First-principles data

Formula & System & Theory & Remark & Mean number of like neighbours per Ni atom & Average number of W atoms in the first coordination shell of Ni & Average number of Ni atoms in the first coordination shell of W & Mean number of like neighbours per W atom \\
\hline
amorphous Ni55W45 & without spin, neighbours within 0.45 Å of the summed covalent radii & DFT-r2SCAN & a learned potential made the glass & 5.26 & 6.31 & 7.71 & 6.52 \\